r2SCAN meta-GGA run on tetragonal ScHfSn (P4/nmm) finished: atomic volume = 23 A^3/atom
r2SCAN meta-GGA run on tetragonal HfRhIn5 (P4/mmm) finished: electric field gradient V_zz at Hf = -6.87 ×10²¹ V/m², η_Q(Hf) = 0.00, unsigned quadrupole coupling constant (QCC) of Hf = 560 MHz, highest ν_NQR(Hf) = 120 MHz, electric field gradient V_zz at Rh = 0.71 ×10²¹ V/m², η_Q(Rh) = 0.00
r2SCAN meta-GGA run on Ba2Ti11O24 (P1) finished: m_e* = 7.80 m_0
r²SCAN+SOC run on monoclinic Rb2NaAsO4 (P21/m) finished: energy separation of the spin-split valence bands = 0.00 meV, α (VB spin splitting) = 0.00 eV Å, conduction-electron spin splitting = 0.00 meV, linear spin-splitting coefficient of the conduction band = 0.00 eV Å
r2SCAN meta-GGA run on monoclinic Sr2NiAs2 (C2/m) finished: interband ε_2 at 3 eV = 5.9, interband ε_2 at 5 eV = 6.7
r2SCAN meta-GGA run on tetragonal FeRh4Zn2Si (P4/mmm) finished: d ln M/d ln V = 0.29, bulk modulus = 221 GPa
r2SCAN meta-GGA run on monoclinic Zn2Ga3 (C2/m) finished: width of the energy range where the principal components of Re ε differ in sign = 0.00 eV, ⟨ε_2^inter⟩ (800–2500 nm) = 71
r2SCAN meta-GGA run on tetragonal SrPd2Zn4 (P42/mnm) finished: interband ε_2 at 0.5 eV = 44, interband ε_2 at 0.75 eV = 24, interband ε_2 at 1 eV = 19, interband ε_2 at 1.25 eV = 18, interband ε_2 at 1.5 eV = 14, interband ε_2 at 2 eV = 15
r2SCAN meta-GGA run on LaY2Mg5 (I4/mmm) finished: ΔH_f = -0.1 eV/atom
r2SCAN meta-GGA run on monoclinic Zr2Pd2P3 (C2/m) finished: C11 = 227 GPa, C12 = 96.9 GPa, C13 = 113 GPa, C22 = 223 GPa, C23 = 113 GPa, C33 = 229 GPa
r2SCAN meta-GGA run on Mg2NiPd (Fm-3m) finished: mean Mg Bader volume = 5.4 Å3, mean Ni Bader volume = 21.0 Å3, mean Pd Bader volume = 27.2 Å3
r2SCAN meta-GGA run on rhombohedral K2BaBe2H8 (R-3m) finished: convex hull distance ΔE_hull = 13 meV per atom, cohesive energy per atom = 2.74 eV/atom, calculated density = 2.32 g/cc
r2SCAN meta-GGA run on tetragonal Ti5NbZn4 (P4/mmm) finished: net spin moment = 0.0 μB per atom
r²SCAN+U run on orthorhombic manganese(III) arsenate (Cmmm) finished: ΔH_f = -1.7 eV/atom
r²SCAN+rVV10 run on stibnite diantimony trisulfide (Pnma) finished: m*_DOS (electrons) = 1.6 m_0, N_C (300 K) = 4.9e+19 cm⁻³, energy distance from the lowest conduction band to the next = 0.00 eV, effective hole mass = 1.0 m_0, m_h* (DOS) = 1.1 m_0, hole effective density of states (Nv) at 300 K = 3.1e+19 cm⁻³
r2SCAN meta-GGA run on hexagonal ScSnH (P-6m2) finished: ΔH_f = -0.6 eV/atom
r²SCAN+rVV10 shifted to the HSE06 gap run on rhombohedral Na3TaSeS3 (R3m) finished: RI (long-wavelength limit) = 1.72, optical permittivity ε_opt = 2.96, index of refraction at 589 nm = 1.79, long-wavelength birefringence = 0.033, Δn at 589 nm = 0.046, V-number = 14
r2SCAN meta-GGA run on monoclinic Ba2PdAg2 (C2/m) finished: bulk modulus K = 33 GPa
r2SCAN meta-GGA run on tetragonal Ca2Ir3PdSi4 (P-4m2) finished: width of the energy range where the principal components of Re ε differ in sign = 0.00 eV, ⟨ε_2^inter⟩ (800–2500 nm) = 49
r²SCAN+U run on trigonal CsPdPuCl6 (P312) finished: theoretical band-gap energy = 1.1 eV
r2SCAN meta-GGA run on orthorhombic Ti6Fe5 (Immm) finished: number of electrons in occupied 3d states per Ti atom = 2.9, E_F-referenced center of mass of the occupied Ti 3d partial DOS = -1.95 eV, number of electrons in occupied 3d states per Fe atom = 7.0, E_F-referenced center of mass of the occupied Fe 3d partial DOS = -1.73 eV
r2SCAN meta-GGA run on hexagonal CsNiH3 (P63/mmc) finished: VB1–VB2 splitting in the spin channel of the VBM = 0.00 eV
HSE06 hybrid DFT run on K3LuB24 (Amm2) finished: theoretical band-gap energy = 0.0 eV
r2SCAN meta-GGA run on orthorhombic BaPt2Al3 (Cmcm) finished: number of electrons in occupied 5p states per Ba atom = 5.9, E_F-referenced center of mass of the occupied Ba 5p partial DOS = -13.70 eV, number of electrons in occupied 5d states per Pt atom = 9.1, E_F-referenced center of mass of the occupied Pt 5d partial DOS = -4.17 eV, number of electrons in occupied 3p states per Al atom = 2.4, E_F-referenced center of mass of the occupied Al 3p partial DOS = -3.40 eV